Simulation summary

Crystal & Symmetry & Case & Functional & Remark & Isotropic hyperfine coupling A$_{iso}$ of the ⁷³Ge nucleus [MHz] & b(⁷³Ge) (hyperfine tensor with A∥ = a + 2b) [MHz] \\
\hline
rutile GeO2 & P42/mnm & Al on Ge's site next to a vacancy of O, charge 0, spin 1/2, about C2v symmetry, nucleus: Ge with 6 O at 1.87 to 1.91 Å, 3.42 Å from the atom with the most spin, mean of 4 alike & DD-PBE0 on HSE06 geometries & this charge is never the stable one; the isotropic part lacks core polarization & -12.2 & -0.30 \\
Ge-I & - & S$_\text{Ge}$–In$_\text{Ge}$ complex, at the measured lattice, charge 0, spin 1/2, about C3v symmetry, nucleus: Ge with 4 Ge at 2.45 to 2.46 Å, 3.92 Å from the atom with the most spin, mean of 6 alike & DD-PBE0 on HSE06 geometries & the cell is far too small for this state; sensitive to the k-mesh; rough, as it's sensitive to the k-mesh; the isotropic part lacks core polarization & -19.3 & -0.45 \\